## ZnIr<sub>4</sub>La<sub>2</sub>Ge<sub>3</sub> in P-4m2, neutral point defect H<sub>i</sub>, 30-site supercell, all Δμ = 0 relative to the elemental phases
vdW-DF-C09 results
remark: doubtful: it includes the strain energy of another functional's geometry
defect formation energy: -0.06 eV

## Ti<sub>5</sub>Hf<sub>5</sub>Ge<sub>6</sub> in Amm2, neutral point defect V<sub>Ge</sub> (site 3 of 4), 32-site supercell, all Δμ = 0 relative to the elemental phases
GGA-PBEsol results
defect formation energy: 4.27 eV

## Sr2Au4ZnSi3 in P-4m2, neutral Sr vacancy, 30-atom cell, from the pure elements
r2SCAN meta-GGA results
defect formation energy: 3.56 eV

## AlIn<sub>2</sub>ScN<sub>4</sub> in R-3m, neutral point defect Al<sub>In</sub>, 32-site supercell, all Δμ = 0 relative to the elemental phases
GGA-PBEsol results
defect formation energy: -2.35 eV

## In2PbMnCl6 in R-3, neutral In vacancy, 30-atom cell, from the pure elements
r2SCAN meta-GGA results
defect formation energy: 1.75 eV

## Sn3GeSi2N8 in R3m, neutral Si-on-N antisite (next to 1 Ge), 28-atom cell, from the pure elements
PBEsol+D3(BJ) results
remark: doubtful: it includes the strain energy of another functional's geometry
defect formation energy: 6.87 eV

## Mg2Pd3Sn2 in R3m, neutral Mg-on-Pd antisite (site 1 of 3), 28-atom cell, from the pure elements
LAK results
remark: doubtful: it includes the strain energy of another functional's geometry
defect formation energy: 1.96 eV

## NiIrY<sub>2</sub>B<sub>2</sub>N<sub>2</sub> in P-4m2, neutral point defect Y<sub>i</sub>, 32-site supercell, all Δμ = 0 relative to the elemental phases
DFT-LDA results
remark: doubtful: it includes the strain energy of another functional's geometry
defect formation energy: 6.82 eV

## Al<sub>3</sub>ZnCu<sub>4</sub> in Pmma, neutral point defect V<sub>Cu</sub> (site 1 of 2), 32-site supercell, all Δμ = 0 relative to the elemental phases
rMS-RPBEl results
remark: doubtful: it includes the strain energy of another functional's geometry
defect formation energy: 0.54 eV

## BiZnPd<sub>6</sub> in P4/mmm, neutral point defect V<sub>Bi</sub>, 32-site supercell, all Δμ = 0 relative to the elemental phases
HSE06 hybrid DFT results
remark: doubtful: it includes the strain energy of another functional's geometry
defect formation energy: 3.30 eV

## IrCuS<sub>2</sub> in P2<sub>1</sub>/m, neutral point defect V<sub>S</sub> (site 2 of 2), 32-site supercell, all Δμ = 0 relative to the elemental phases
GGA-PBEsol results
defect formation energy: 2.62 eV

## Pd<sub>3</sub>Pt<sub>4</sub>Mn in I4/mmm, neutral point defect O<sub>i</sub>, 32-site supercell, all Δμ = 0 relative to the elemental phases
GGA-PBEsol results
defect formation energy: 1.56 eV

## MgSb<sub>2</sub>F<sub>8</sub>, neutral point defect V<sub>F</sub> (site 3 of 3) in a sheet, 33-site supercell, all Δμ = 0 relative to the elemental phases
GGA-PBEsol results
defect formation energy: 4.60 eV

## clinopyroxene cobalt metagermanate, neutral point defect V<sub>O</sub> (site 2 of 3), 40-site supercell, all Δμ = 0 relative to the elemental phases
HSE06 hybrid DFT results
defect formation energy: 3.62 eV

## TiZr<sub>2</sub>Te<sub>6</sub>, neutral point defect V<sub>Te</sub> (next to 2 Ti and 1 Zr) in a sheet, 27-site supercell, all Δμ = 0 relative to the elemental phases
GGA-PBEsol results
defect formation energy: 2.06 eV

## W<sub>3</sub>TaS<sub>7</sub>Se in Pm, neutral point defect Se<sub>W</sub> (next to 5 S and 1 Se), 24-site supercell, all Δμ = 0 relative to the elemental phases
r2SCAN+D3(BJ) results
defect formation energy: 6.01 eV

## Ta<sub>2</sub>Zr<sub>3</sub>Ge<sub>3</sub> in P6<sub>3</sub>/mcm, neutral point defect V<sub>Ta</sub>, 32-site supercell, all Δμ = 0 relative to the elemental phases
r2SCAN meta-GGA results
defect formation energy: 1.77 eV

## BaGeAs2O8 in C2/m, neutral Ge-on-As antisite, 36-atom cell, from the pure elements
r2SCAN+D3(BJ) results
remark: doubtful: it includes the strain energy of another functional's geometry
defect formation energy: 1.16 eV

## KCs<sub>3</sub>S<sub>2</sub> in P-4m2, neutral point defect V<sub>K</sub>, 24-site supercell, all Δμ = 0 relative to the elemental phases
HSE06 hybrid DFT results
remark: doubtful: it includes the strain energy of another functional's geometry
defect formation energy: 2.75 eV

## CuPt<sub>3</sub>Sc<sub>2</sub>Si<sub>4</sub> in P-4m2, neutral point defect Si<sub>Pt</sub> (5-fold site), 40-site supercell, all Δμ = 0 relative to the elemental phases
PET-OMat-S (machine-learned potential) results
defect formation energy: 2.34 eV

## TaLa<sub>2</sub>KO<sub>6</sub> in C2/m, neutral point defect V<sub>O</sub> (site 4 of 4), 40-site supercell, all Δμ = 0 relative to the elemental phases
HSE06 hybrid DFT results
remark: doubtful: it includes the strain energy of another functional's geometry
defect formation energy: 6.17 eV

## Ag<sub>3</sub>AuBa<sub>8</sub> in R-3m, neutral point defect Au<sub>Ag</sub>, 24-site supercell, all Δμ = 0 relative to the elemental phases
r2SCAN meta-GGA results
defect formation energy: -1.31 eV

## Ga<sub>3</sub>In<sub>2</sub>PAs<sub>4</sub> in Cm, neutral point defect V<sub>In</sub>, 30-site supercell, all Δμ = 0 relative to the elemental phases
HSE06 hybrid DFT results
remark: doubtful: it includes the strain energy of another functional's geometry
defect formation energy: 4.33 eV

## Ga<sub>2</sub>InP<sub>3</sub> in Pmn2<sub>1</sub>, neutral point defect Ga<sub>P</sub> (next to 1 Ga and 3 In), 24-site supercell, all Δμ = 0 relative to the elemental phases
GGA-PBEsol results
defect formation energy: 2.09 eV

## AgRuF<sub>6</sub> in R-3, neutral point defect Ag<sub>i</sub>, 32-site supercell, all Δμ = 0 relative to the elemental phases
optB88-vdW results
remark: doubtful: it includes the strain energy of another functional's geometry
defect formation energy: 0.36 eV

## Cu<sub>2</sub>CaGe in P6<sub>3</sub>/mmc, neutral point defect Cu<sub>i</sub>, 32-site supercell, all Δμ = 0 relative to the elemental phases
PET-OMat-S (machine-learned potential) results
defect formation energy: 0.27 eV

## ScY<sub>4</sub>P<sub>5</sub> in I4/m, neutral point defect Li<sub>i</sub>, 30-site supercell, all Δμ = 0 relative to the elemental phases
GGA-PBEsol results
defect formation energy: 0.39 eV

## Rh2NiAl3 in P4/mmm, neutral Al vacancy (14-fold site), 24-atom cell, from the pure elements
GGA-PBEsol results
defect formation energy: 2.61 eV

## ZnCdMgS<sub>3</sub> in Cm, neutral point defect V<sub>S</sub> (next to 2 Cd, 1 Mg and 1 Zn), 36-site supercell, all Δμ = 0 relative to the elemental phases
PET-OMat-S (machine-learned potential) results
defect formation energy: 2.83 eV

## Ni<sub>2</sub>MgCa<sub>2</sub> in P4/mbm, neutral point defect V<sub>Mg</sub>, 30-site supercell, all Δμ = 0 relative to the elemental phases
HSE06 hybrid DFT results
remark: doubtful: it includes the strain energy of another functional's geometry
defect formation energy: 1.09 eV

## WNbS<sub>2</sub>Se<sub>2</sub> in P3m1, neutral point defect V<sub>Se</sub> (site 4 of 4), 48-site supercell, all Δμ = 0 relative to the elemental phases
HSE06 hybrid DFT results
remark: doubtful: it includes the strain energy of another functional's geometry
defect formation energy: 1.79 eV

## Si<sub>4</sub>Ge<sub>3</sub>Sn in Pmm2, neutral point defect Ge<sub>Sn</sub>, 32-site supercell, all Δμ = 0 relative to the elemental phases
GGA-PBEsol results
defect formation energy: -0.30 eV